r2SCAN+rVV10//rev-vdW-DF2 gives cyclic C(CH2CH3)CHCH(O)CHCHCH adsorbed on the Mo(111) surface (remark: the same calculation in rev-vdW-DF2 missed its lab check) a formation energy referenced to gas-phase CH4, H2O and H2 of 5.93 eV.
DFT (r2SCAN) predicts that interstitial O in amorphous In-Ga oxide (In:Ga = 1:1) (at a site where it rests at charge 0 as a peroxide ion, with O bonded to In at 2.17 Å, In at 2.19 Å, and O bonded to Ga at 1.96 Å, Ga at 2.20 Å, In at 2.29 Å, Fermi level at the conduction band minimum, against ½O2) (remark: a learned potential made the glass; not checked against measurements, and a related check on crystals missed; a single hole may be bound too weakly; one site in one model) has a formation energy of the defect in the -1 charge state of 0.36 eV.
r2SCAN+rVV10//rev-vdW-DF2 gives star-C4 adsorbed on Al-terminated θ-CuAl2(001) (star-C4: three bare carbon atoms around a fourth) (remark: the same calculation in rev-vdW-DF2 missed its lab check; the surface itself rearranges) a formation energy with CH4(g) and H2(g) as reference states of 9.30 eV.
optB88-vdW//rev-vdW-DF2 gives IrCp adsorbed on Si-terminated IrSi(011) (axes b < a < c) (remark: the same calculation in rev-vdW-DF2 missed its lab check) a formation energy referenced to solid Ir and gas-phase CH4 and H2 of 4.86 eV.
rev-vdW-DF2 predicts that OH adsorbed on O-precovered Rh(111) with 11.9 O atoms per nm² (1.01 nm² cell) (remark: this method missed its lab check on clean surfaces) has a formation energy with H2O(g) and H2(g) as reference states of 0.80 eV and a change in E_ads with respect to the pristine surface (positive = less strongly bound) of 0.82 eV.
DD-PBE0 gives an interstitial O2 molecule in amorphous In-Ga-Zn oxide (In:Ga:Zn = 10:1:1) (at a site beside a void where it rests at charge 0 as a triplet O2 molecule, with O bonded to In at 2.64 Å, and O bonded to no metal, Fermi level at the conduction band minimum, against O2 gas) (remark: a learned potential made the glass; not checked against measurements, and a related check on crystals missed; without dispersion; one site in one model) a formation energy of the defect in the 0 charge state of 1.43 eV and a formation energy of the defect in the -1 charge state of 0.64 eV.
optB88-vdW//rev-vdW-DF2 predicts that CH3CCHC adsorbed on Co/Si-terminated CoSi(100) (remark: the same calculation in rev-vdW-DF2 missed its lab check) has a formation energy with CH4(g) and H2(g) as reference states of 4.18 eV.
rev-vdW-DF2 predicts that CH3CH2CH2CH2 adsorbed on the Ru (10-11) facet (remark: this method missed its lab check) has a formation energy with CH4(g) and H2(g) as reference states of 1.55 eV.
hybrid DFT (HSE06) predicts that C on Si's site near the interface of nitrided SiO2 on the polar faces of 4H-SiC (5.8 Å into the 4H-SiC from interface 1, the Si face, (0001), of 4H-SiC against nitrided SiO2, at a site bonded to 4 C, Fermi level at the VBM of 4H-SiC, against graphite and Si) (remark: one site in one model; not checked against measurements) has a formation energy, charge state +2 of 4.05 eV, a formation energy, charge state +1 of 3.68 eV, a formation energy, charge state 0 of 3.58 eV, a formation energy, charge state -1 of 7.06 eV and a formation energy, charge state -2 of 10.38 eV.
DFT (r2SCAN) gives interstitial Cl in amorphous In-Ga-Zn oxide (In:Ga:Zn = 2:3:1) (at a site where it rests at charge -1 as a chloride ion, with Cl bonded to Zn at 2.30 Å, Zn at 2.41 Å, Ga at 2.58 Å, Fermi level at the conduction band minimum, against ½Cl2) (remark: a learned potential made the glass; not checked against measurements; one site in one model) a formation energy of the defect in the -1 charge state of 0.10 eV.
hybrid DFT (HSE06) predicts that the chlorine-on-oxygen substitutional defect in InGaZnO4 (amorphous, low density, 5.53 g/cm³) (at an O site originally bonded to Zn at 2.07 Å, In at 2.09 Å, In at 2.15 Å, Zn at 2.17 Å, Fermi level at the conduction band minimum, against ½Cl2 and ½O2) (remark: a learned potential made the glass; not checked against measurements; one site in one model) has a formation energy of the defect in the +1 charge state of 1.71 eV and a formation energy of the defect in the -1 charge state of 2.54 eV.
optB88-vdW//rev-vdW-DF2 gives surface-bound CNH on silicon-terminated CoSi2(111) (remark: the same calculation in rev-vdW-DF2 missed its lab check) a formation energy referenced to gas-phase CH4, NH3 and H2 of 2.12 eV.